Task: estimate the HSE06 result for Cd on Ga's site next to In on Ga's site in wurtzite GaN in P63mc (charge +1, spin 1, about C1 symmetry, nucleus: Ga with 4 N at 1.93 to 1.96 Å, 1.96 Å from the atom with the most spin) (remark: the isotropic part lacks core polarization).
Answer: principal value of A(⁶⁹Ga) closest to zero -43.1 MHz, ⁶⁹Ga A-tensor eigenvalue of intermediate magnitude -46.8 MHz and ⁶⁹Ga principal hyperfine coupling constant (largest in magnitude) -47.4 MHz

Task: estimate the r2SCAN ΔSCF on r2SCAN+rVV10 geometries result for a Ru atom (in C10H9Ru; bonded to 10 C, and to Pt of the surface) of the adsorbed product of the step RuCp2 → C10H9Ru* + H* (RuCp2 dissociates at a C-H bond of a ring) on Pt(111), with a quarter layer of O in fcc hollows (2×2) (coverage 0.94 per nm²) (remark: its lab check passed, but had no case like this; the program warned about the relaxation's electronic state; its calibration, in a metal, may not carry over; the product may have lower forms; less sure for a transition metal in a compound).
Answer: Ru 3d5/2 binding energy (referenced to the Fermi level, calibrated to one measured line) 280.52 eV

Q: What does r2SCAN+rVV10 give for wurtzite GaN alloyed with Sr and Hf at 8.33% and 8.33% of the cation sites, respectively (zero stress, one Ga40Sr4Hf4N48 special quasirandom structure (SQS), single-domain) (remark: this method missed its lab check)?
A: The piezoelectric coefficient d33 is 4.6 pm/V, the piezoelectric coefficient d31 is -2.2 pm/V, the piezoelectric coefficient d15 is -4.3 pm/V and the d33,f (clamped film, along c) is 3.09 pm/V.

Task: estimate the r2SCAN+rVV10 result for AlN, layered hexagonal, buckling suppressed by constraint, cation-site dopants Ca (8.33%) and Zr (8.33%) (pinned to the wurtzite polymorph's (0001) surface mesh, biaxial in-plane strain of +2%, cation disorder from a single Al40Ca4Zr4N48 SQS).
Answer: ECN of N 3.7 and mean N bond length 1.909 Å

Q: What does r2SCAN give for InGaZnO4:Pb (R3m, 11.1% substitution on the In site, [Pb] = 1.4×10²¹ cm⁻³) (Ga and Zn ordered into separate layers, periodic impurities in the neutral charge state, lattice vectors from r2SCAN before doping, SOC off) (remark: not checked against measurements; its carriers are neither clearly free nor bound)?
A: The calculated band centre of the majority-spin Pb s impurity band in the band gap above the VBM is 1.46 eV, the calculated E − E_V at the bottom of the majority-spin Pb s gap level is 1.35 eV, the calculated upper edge of the majority-spin Pb s in-gap level relative to the VBM is 1.53 eV, the electron filling of the spin-majority Pb s-derived gap level is 96 % and the percentage of the majority-spin Pb s in-gap level residing on the Pb atom is 34 %.

Q: What does RPBE//rev-vdW-DF2 give for splitting of chemisorbed CH2NH2 into adsorbed CHNH2 and a hydrogen adatom on Al-terminated Ni2Al3(10-11)?
A: The activation energy from the adsorbed reactant is 1.54 eV.

Q: What does r2SCAN give for Sb_Ti substitutional defect in amorphous TiSi (averaged over sites) (remark: not checked against measurements; a learned potential made the glass; some hops differ from the host atom's; sites were chosen for an easy hop of the host's atom)?
A: The binding energy with an adjacent titanium vacancy, positive when binding is favorable is -0.07 eV.

Task: estimate the HSE06-D3(BJ)//r2SCAN+rVV10 result for the etch step *Al + *OH + HI(g) → *Al-I + H2O(g) (HI turning OH into H2O) on AlN(10-10), with one OH on each top Al and one H on each top N (0.93 nm² cell) (remark: not checked against measurements; a higher saddle may lie on the way; no saddle was found; the surface is metastable, as it has a lower form).
Answer: barrier height above the first point on the reaction path 0.71 eV